Computed values

amorphous TiO2 with 4.1 OH sites per square nanometer on which Ru(PhEt)(Et-chd) has chemisorbed by Ru-O bond formation and H transfer from surface O-H to the Et-chd ligand, reaction Ru(PhEt)(Et-chd·H)* + H2 → Ru(Et-chd·H)(H2)* + PhEt (with the co-reactant's H-H bond parted), surface cell area 1.46 nm²
functional: rev-vdW-DF2//r²SCAN+rVV10
remark: not checked against measurements; one patch of a glass that a learned potential made; the precursor's own reaction is doubtful
E(separated products) − E(separated reactants): 0.95 eV

Ir(PF3)* → Ir* + PF3* on the Si-terminated IrSi(011) surface (b < a < c)
functional: optB88-vdW//rev-vdW-DF2
remark: this method puts whole depositions too far uphill
reaction energy at infinite separation of the adsorbed species: 0.87 eV

the reaction Rh(CH2CHCHCH2)(Cp)* → Rh(cyclo[CCHCHCHCH])(CH2CHCHCH2)* + H* on Rh(211)
functional: rev-vdW-DF2
remark: this method puts whole depositions too far uphill
reaction energy at infinite separation of the adsorbed species: -0.98 eV

bare Mo(110) slab, reaction MoCl5 → MoCl5* (between the inhibitors) at a full inhibitor layer of butanethiol (bound by BuSH → C4H9S* + ½ H2; 5.9 per nm²), surface cell area 1.54 nm²
functional: r²SCAN+rVV10
remark: not checked against measurements; the inhibitors move aside, over an unknown barrier
adsorbed-product state energy with respect to the isolated reactants: -2.24 eV

dissociation of adsorbed AlH(Me-amd) into adsorbed AlH and adsorbed Me-amd on Al/Ir-terminated IrAl(110), Me-amd: N,N'-dimethylacetamidinate
functional: optB88-vdW//rev-vdW-DF2
remark: this method puts whole depositions too far uphill; a bond is so stretched that an adsorbate may be little more than its pieces
reaction energy at infinite separation of the adsorbed species: 1.04 eV

reaction Ta((CH3)3CN)(N(CH3)2)3(NH3)* → Ta((CH3)3CN)(N(CH3)2)3(NH2)* + H* on N-terminated ε-TaN(10-11)
functional: rev-vdW-DF2
remark: this method puts whole depositions too far uphill
reaction energy at infinite separation of the adsorbed species: -1.74 eV

the reaction CCHC* → CCC* + H* on Al-terminated Al3Ti(110)
functional: r²SCAN+rVV10//rev-vdW-DF2
remark: not checked against measurements
reaction energy at infinite separation of the adsorbed species: -0.15 eV

AlN(10-10) with full NH2 coverage of the surface Al sites and full H coverage of the surface N sites (one per site), reaction N-H* + N-AlMe2* → (N)2AlMe* + CH4 (later ligand exchange; following N-H* + AlMe3 → N-AlMe2* + CH4; the grafted Al is bonded to one N and one NH2 of the surface), 0.93 nm² supercell
functional: r²SCAN+rVV10
remark: not checked against measurements
net reaction energy to the desorbed, separated products: 0.71 eV
reaction energy to the separated products at the best site found: 0.33 eV
ΔE_r to the adsorbed product state, prior to desorption: 0.58 eV
desorption energy of the gaseous product: 0.13 eV

step acac → CH3C(O)CHC(CH2)O + H with all species adsorbed on ruthenium (0001), acac: acetylacetonate
functional: rev-vdW-DF2
remark: not checked against measurements
reaction energy at infinite separation of the adsorbed species: -0.54 eV

reaction HCHO(a) → HCO(a) + H(a) on Al-terminated γ-TiAl(110)
functional: optB88-vdW//rev-vdW-DF2
remark: not checked against measurements
reaction energy at infinite separation of the adsorbed species: 0.04 eV

the reaction Ti(CH3CH(CH3)O)3(NH3)* → Ti(CH3CH(CH3)O)3* + NH3* on N/Ti-terminated TiN(100)
functional: optB88-vdW//rev-vdW-DF2
remark: this method puts whole depositions too far uphill
reaction energy at infinite separation of the adsorbed species: 0.16 eV

dissociation of adsorbed MoO(NH2)Cl2 into adsorbed MoO(NH2)Cl and Cl on Mo/N-terminated β-Mo2N(001)
functional: RPBE//rev-vdW-DF2
remark: this method puts whole depositions too far uphill
reaction energy at infinite separation of the adsorbed species: 0.30 eV

surface reaction cyclo[CH2CH2CH2CH2CH](ads) → cyclo[CH2CH2CH2CHCH](ads) + H(ads) on MnP-type RhSi(011) (Si termination, b < a < c setting)
functional: rev-vdW-DF2
remark: not checked against measurements
reaction energy at infinite separation of the adsorbed species: 0.53 eV

reaction AlH(Me-amd)* → Al(Me-amd)* + H* on Al/Sc-terminated Al3Sc(111), Me-amd: N,N'-dimethylacetamidinate
functional: r²SCAN+rVV10//rev-vdW-DF2
remark: this method puts whole depositions too far uphill
reaction energy at infinite separation of the adsorbed species: -0.08 eV

reaction CN* → C* + N* on Hf/N-terminated HfN(100)
functional: RPBE//rev-vdW-DF2
remark: not checked against measurements; the program warned about an electronic state
reaction energy at infinite separation of the adsorbed species: 2.60 eV

SrTiO3 glass, reaction Sr-O + H2O → Sr-OH + H-O of one molecule with one Sr-O bond, one site picked for a low TS, d(Sr–O) = 2.76 Å, CN(attacked Sr) = 7 O, CN(leaving O) = 2 Ti + 2 Sr, angles to the bond at O = 93°, 95°, 135°
functional: r²SCAN on r²SCAN+rVV10 geometries
remark: the same calculation in r2SCAN+rVV10 missed its lab check on reaction energies; a learned potential made the glass; other bonds change too; the search is unsure in glasses with a metal; the attacked bond doesn't fully break
reaction energy relative to the gas-phase molecule and the pristine glass (negative = exothermic): -0.58 eV